Calculated properties

crystal  symmetry  case  theory  remark  substitution energy [eV]
La2Pd4ZnAl3  C222  Ga_Al center (4-fold site), 1 in 9  DFT-PBEsol  -  -0.05
thortveitite-type Sc2Ge2O7  -  Re_Ge center, 1 in 6  DFT-HSE06  doubtful: two programs disagree under PBEsol  3.18
CdIn2Se4  Fmm2  Sn_In center (site 2 of 2), 1 in 8  rVV10  doubtful: it includes the strain energy of another functional's geometry  0.84
FeAsO4  P-1  Mn_Fe center, 1 in 10  DFT (LDA)  doubtful: it includes the strain energy of another functional's geometry  -1.00
Ag2O3  Fdd2  Hf_Ag center, 1 in 12  PET-MAD-S 1.6 (machine-learned potential)  -  -10.63
P  -  As_P center in a sheet, 1 in 48  DFT-r2SCAN  -  0.14
AgBO2  C2/m, No. 12  zinc-on-boron substitution, 1 in 8  BLYP  doubtful: it includes the strain energy of another functional's geometry  4.63
TaSi3C4  Amm2  Sc_Ta center, 1 in 4  MACE-MPA-0 (machine-learned potential)  -  -0.91